Computed values

crystal	system	theory	remark	minimum bond distance r_min(Hf–O) [Å]	d_max(Hf–O) [Å]	surface–adsorbate Hf–O bond length [Å]
surface-hydroxylated m-HfO2(-111) (2.3 OH_t and 2.3 OH_br per nm²)	surface Hf atom (bonded to 6 O, and to O of the adsorbate; 1.6 Å below the adsorbate-free surface's top heavy atom) beside the adsorbed product of the step O-Hf(NEtMe)3* + H2O → O-Hf(NEtMe)2(OH)* + HNEtMe (earlier: Hf(NEtMe)4 binds at O-H and loses NEtMe as HNEtMe), surface coverage 0.76 nm⁻²	r2SCAN+rVV10	the product may have lower forms	2.01	2.22	2.17